[transition-state theory on HSE06-D3(BJ)//r2SCAN+rVV10 (no better than guessing on published processes)] hydrogen-terminated silicon (100) (2×1, one hydrogen per dimer atom) compared to amorphous SiO2 with 4.1 OH groups per square nanometer, initial uptake of MoCl5 after the inhibitor butylphosphonic acid (100 Pa; a full layer wherever it stays), precursor at 10 Pa (remark: r2SCAN+rVV10 missed its lab check on sticking probabilities; first steps on ideal surfaces, not a film's selectivity; one patch of a glass that a learned potential made; the slab has a lower form; this approach missed its lab check on selectivity; uptake on SiO2 is rough): log10 uptake selectivity (rate on H-terminated Si over rate on SiO2) at 250 °C = 2.7, log10 uptake selectivity (rate on H-terminated Si over rate on SiO2) at 400 °C = 2.2, log10 uptake selectivity (rate on H-terminated Si over rate on SiO2) at 550 °C = 1.9